First-principles data

compound & space group & system & theory & electron affinity [eV] \\
\hline
ordered Hg$_{0.4}$Zn$_{0.6}$Se$_{0.6}$Te$_{0.4}$(0 1 0) surface & Cm, No. 8 & t$_{film}$ = 4.2 Å & N12-SX & 3.17 \\
Bi$_2$MgBa$_2$(1 0 0) surface & Cmc2$_1$, No. 36 & t$_{film}$ = 9.9 Å & GGA-PBEsol & 3.03 \\
ordered MoSe$_{0.5}$Te$_{1.5}$ & P2/m, No. 10 & atomically thin sheet, 2 ML & WC & 4.08 \\
Sn$_2$Pt$_2$NbSc(1 0 0) surface & Pmn2$_1$, No. 31 & t$_{film}$ = 8.8 Å & rev-vdW-DF2 & 4.24 \\